Simulation summary

| compound | symmetry | case | theory | remark | result |
|---|---|---|---|---|---|
| Sr2CuO2(CO3) | No. 87 | (001) surface, terminated by a half-occupied layer of O over a half-occupied layer of O4C4, a half-occupied layer of O and Sr, from the bulk band edges | DFT-r2SCAN | - | VBM depth below vacuum 6.0 eV |
| (121) olivine-type Mg2SiSe4 surface | - | terminated by Se over 2 Se | DFT-r2SCAN | - | γ_surf 0.4 J m-2 |
| CuBeGaSe3 | Cm | Ga on Be's site | DFT-HSE06 | - | trap level Et − Ev (1-/1+) 1.58 eV; trap depth Ec − Et (1-/1+) 0.21 eV |
| ordered InAs0.75P0.25 | No. 25 | interstitial H atom | r2SCAN+rVV10 with HSE06 band edges | - | trap level Et − Ev (0/1+) 0.63 eV; trap depth Ec − Et (0/1+) 0.00 eV |
| Mg2C3 | C2/m | Al on C's site, site 2a at 0 0 0, in the growth that favours it most | r2SCAN with HSE06 band edges | - | defect formation energy of the -1 charge state for EF at the valence band edge 4.88 eV |
| α-Al2O3 | - | complex formed by Ge substituting for Al and C substituting for Al | DFT-HSE06 | C_Al–Ge_Al(-2) has rearranged away from the named sites; the host may rearrange around C_Al–Ge_Al(-2) | total magnetic moment in charge state -2 0 μ_B |
| Ca5Bi3F | No. 140 | Te substituting for Bi, Wyckoff site 8h, x = 0.34, y = 0.84, z = 0 | r2SCAN+rVV10 with HSE06 band edges | - | trap level Et − Ev (0/1+) 0.42 eV; trap depth Ec − Et (0/1+) 0.01 eV |
| (211) Ir3Si7 surface | No. 229 | terminated by a half-occupied layer of Si over 2 Si | DFT-r2SCAN | - | E_vac − EF 4.7 eV |